chromous sulfide (P6$_3$/mmc, No. 194) by HSE06 (remark: not the ground state; doubtful) → min. optical phonon freq. at Γ (imag. as negative) -790.8 cm⁻¹
cadmium silicon diarsenide (P$\bar{4}$m2, No. 115) by GGA-PBEsol → E$_f$ 0.0 eV per atom [experiment: CdSiAs2 (I-42d): formation enthalpy = -74.5 kJ/mol]
Al2 As1 P1 (Pmc2$_1$, No. 26) by r²SCAN (remark: without LO-TO splitting) → highest optical phonon frequency at Γ 425 cm⁻¹
Al2 In2 N1 P3 (Pmm2, No. 25), uniaxial strain ε = +1.5% along [010] by r²SCAN → min. optical phonon freq. at Γ (imag. as negative) 72.20 cm⁻¹